GaSb₂Se (C2/m) | hybrid DFT (HSE06) | theoretical bandgap energy: 0.67 eV
NiV₅Ge₄ (Pm) | hybrid DFT (HSE06) | theoretical bandgap energy: 0.00 eV
CuSb (P21/m), at 4 GPa | DFT (LDA) | theoretical bandgap energy: 0.00 eV
NbTiMoS6 (P3m1), -1% biaxial strain in the (0001) plane | HSE06+D3(BJ) | theoretical bandgap energy: 0.00 eV
Nb₂CoLaO₇Br (P4/mmm), biaxially strained by +1.5% in the (001) plane | LAK | theoretical bandgap energy: 0.00 eV
InB₂N₃ (P6₃/m), external pressure of 2 GPa | hybrid DFT (HSE06) | theoretical bandgap energy: 2.85 eV
Al₆Ba₄O₁₂Se (I4̄3m) | hybrid DFT (HSE06) | theoretical bandgap energy: 4.00 eV
XeC₂O₄F₂ (C2/m) | r²SCANh | theoretical bandgap energy: 4.49 eV
CuBSSe (Cc), biaxially strained by -0.8% in the (100) plane | sX-LDA | theoretical bandgap energy: 2.36 eV
NiRuAl3 (Cmmm) | hybrid DFT (HSE06) | theoretical bandgap energy: 0.00 eV
Sc₂CI₂ (P3̄m1), biaxially strained by -1.5% in the (0001) plane | DFT (LDA) | theoretical bandgap energy: 0.00 eV
SnCaCl₄ (C2/m), biaxially strained by +1.2% in the (100) plane | RS-DDH | theoretical bandgap energy: 4.66 eV